DFT results

| compound | symmetry | theory | remark | formation energy from the elements [eV atom⁻¹] |
|---|---|---|---|---|
| Cu2CdGeSe2Te2 | C2 | DFT (LDA) | - | -0.11 |
| hexagonal Al1 Au2 Ga1 Zr2 | P-6m2, #187 | MACE-MPA-0 (machine-learned potential) | - | -0.61 |
| BiSe2S3F | P1 | PET-MAD-S 1.6+D3(BJ) (machine-learned potential) | - | -0.49 |
| Al5PAs2Sb2 | Imm2 | hybrid DFT (HSE06) | - | -0.47 |
| cubic ordered Rb0.25Li1.75O | P-43m, #215 | RPA@r²SCAN | - | -1.61 |
| rhombohedral Mg1 S4 Se1 Zn4 | R3m, #160 | SCAN | doubtful: it includes the strain energy of another functional's geometry | -1.02 |
| W3Nb | Pm-3n | DFT (LDA) | - | 0.18 |
| hexagonal Ga1 Hf1 Pt1 | P6_3/mmc, #194 | optB86b-vdW | - | -0.89 |